[MGGAC] In3AsS3 in Cm, -2.25% biaxial strain in the (010) plane: calculated smallest direct gap = 1.547 eV
[rVV10] monoclinic C3H6N6O5 in P2_1/c, #14, at 3 GPa (remark: doubtful): hole mass (harmonic mean over directions) = 6.654 m_e